DFT results

PBEsol+D3(BJ) gives the (100) surface of SnSiO4 (space group P-421m) (9.1 Å film) (remark: doubtful: it includes the strain energy of another functional's geometry) a surface energy of 1.53 J/m2.
r²SCAN+rVV10 gives a (010)-oriented surface of caesium triiodide (space group Pnma, No. 62) (10.2 Å thick film) a CBM depth below vacuum of 3.78 eV.
PBEsol+U gives Sr4Hf2ZrTiO12 (space group P4/m) an electron band mass of 0.77 mₑ.
GGA-PBE gives the (11-20) surface of SnSeTe (space group P3m1) (8.3 Å film) a work function of 4.58 eV.
In experiments on InN (P63mc), the electron affinity is 5.8 eV (approximate). rSCAN predicts that a (10-10)-oriented surface of indium mononitride (15.5 Å thick film) has a CBM depth below vacuum of 5.11 eV.
SCAN predicts that TaV (space group Cmmm, No. 65) (remark: doubtful: it includes the strain energy of another functional's geometry) has a formation enthalpy of 0.08 eV/atom.
rev-vdW-DF2 gives V2TaAsS6 (space group Cm, No. 8) (remark: doubtful: it includes the strain energy of another functional's geometry) a formation enthalpy of -0.85 eV/atom.
MACE-MPA-0+D3(BJ) (machine-learned potential) gives Lu2InSbO6 (space group R3) a volume of 13.6 Å3/atom.
PBE+U predicts that Ti substituting for In (3-fold site) in In2CS (space group P3m1) (under +1% of biaxial strain in the (0001) plane (on the ordered crystal's own axes), 12.5% Ti) (remark: doubtful: the moment doesn't fit the electron count, so bands are partly filled on this k-mesh) has a net spin magnetization integrated over the cell of 0.672 μ_B and a largest atomic spin magnetic moment of 0.327 μ_B.
GGA-PBE gives an In substitutional on Si (InSi) (site 4 of 4) in IrPt3Si4 (space group Pm, No. 6) (1 in every 16 substituted) a substitutional energy of 1.04 eV.
GGA-PBEsol gives ordered Sn0.125Si0.875 (space group Cmm2, No. 35) a formation enthalpy of 0.16 eV/atom.
r²SCAN+rVV10 predicts that a (11-20)-oriented surface of AlBN2 (space group P3m1, No. 156) (8.6 Å thick film) (remark: doubtful: it includes the strain energy of another functional's geometry) has a surface energy of 1.34 J/m2.
Experimentally, undoped GaN (P63mc) has a band gap of 3.39 eV (300 K). PBE+D3 predicts that neutral interstitial F (F_i) in gallium mononitride (36-atom simulation cell, +1% equibiaxial strain parallel to (0001)) has a theoretical widest DOS gap near the Fermi level EF of 1.995 eV and a theoretical HOMO-LUMO gap of 0.000 eV.
PET-MAD-S 1.6 (machine-learned potential) gives YScN2 (space group P4/mmm, No. 123) (remark: without LO-TO splitting) a highest-frequency Γ mode without LO–TO splitting of 514 1/cm.
GGA-PBE predicts that a (111)-oriented surface of L12 TiZn3 (4.5 Å thick film) has a work function of 4.35 eV.
HSE03 predicts that a N substitutional on O (NO) (next to 1 Al, 1 Ga and 2 Sc) in Sc2GaAlO6 (space group Cm, No. 8) (1 in every 24 substituted) (remark: doubtful) has a theoretical widest DOS gap near the Fermi level EF of 2.062 eV.
LDA gives a sheet of monoclinic InSe (space group C2/m) (2 layers) an electron band mass of 0.31 mₑ.
HSE06@PBE predicts that the (11-20) surface of InAlPAs (space group R3m) (4.1 Å film) has a theoretical band gap Eg of 2.58 eV.
GGA-PBEsol predicts that the (11-20) surface of Sn3CGe2 (space group P3m1) (8.1 Å film) has an IP of 4.37 eV.
GGA-PBE gives a neutral C vacancy (site 1 of 8) in Ta3NbSi4C8 (space group P3m1) (48-atom cell) an average outward displacement of the defect's nearest neighbors of -0.161 Å and a maximum change in position of a host atom of 0.217 Å.
GGA-PBE predicts that Hg substituting for Cd (site 2 of 2) in MgCdZnS3 (space group P3m1) (1 in 6) has a theoretical widest DOS gap near the Fermi level EF of 1.444 eV and a theoretical HOMO-LUMO gap of 1.444 eV.
HSE gives the neutral O vacancy (VO) (site 2 of 6) in Mg2BiSb3O12 (space group Cmm2, No. 35) (36-atom simulation cell) a theoretical widest DOS gap near the Fermi level EF of 0.994 eV and a theoretical HOMO-LUMO gap of 0.994 eV.
GGA-PBEsol gives Sb2Se25 (space group C2, No. 5) (intermediate defect pair) a defect pairing energy (negative when pairing is favourable) of -0.086 eV.
GGA-PBEsol gives a slab model of the (111) surface of YIn3 (t ≈ 11 Å, outermost In atoms replaced with Tl) (remark: doubtful) an electronic DOS in a window of about ±0.2 eV centered on the Fermi energy of 0.600 states/eV per atom.